Q: What does HSE06 hybrid DFT give for dimolybdenum carbide(010) surface (space group Pnnm, orthorhombic) (thickness t = 10.4 Å) (remark: doubtful: it includes the strain energy of another functional's geometry)?
A: The surface energy σ is 3.24 J/m^2.

Q: What does DFT (PBEsol) give for AgCo2Ni(110) surface (space group P4mm, tetragonal) (thickness t = 5.5 Å)?
A: The surface energy σ is 1.99 J/m^2.